GGA-PBEsol predicts that the band of the wag of NH2 bonded to two Si (one mode per cell) at the reacting site after the step N-MoF5* + N2H4 → N-MoF4(NHNH2)* + HF (earlier: MoF6 binds at N-H and loses F as HF; one surface proton had also moved) on (0001) surface of β-Si₃N₄ bearing 6.0 NH₂ and 6.0 NH per square nanometer (in-plane cell area of 1.5 nm²) (remark: not checked against measurements; the product may have lower forms) has an IR band intensity per simulation cell (electric field along the surface normal) of 11 km/mol.
GGA-PBEsol gives the band of the antisymmetric Si-H stretch of SiH3 bonded to Si (one mode per cell) at the reacting site after the step Si2H6(g) → Si2H5* + H* (at two bonded surface atoms (bare Ge and bare Ge)) on otherwise H-covered Si(110) (1.3 nm² cell) (remark: not checked against measurements; the product may have lower forms; rough, from few k-points) an infrared band strength per cell, summed over the two in-plane axes of 86 km/mol.